Calculated properties

Compound & Symmetry & expt. & Theory & Strong optical absorption onset E$_{onset}$ at 10 μm⁻¹ [eV] & Reflectance at 589 nm [%] & n at 589 nm & Im(ñ) at 589 nm & n at 193 nm & Im(ñ) at 193 nm \\
\hline
zinc-blende boron phosphide & - & refractive index = 3.1 (zincblende, visible range) & HSE & 4.393 & 23.72 & 2.899 & 0.000 & 4.707 & 1.230 \\
rutile tin dioxide & P4$_2$/mnm & refractive index = 2 (at 589 nm) & DFT-LDA & 3.761 & 14.88 & 2.255 & 0.044 & 2.416 & 0.674 \\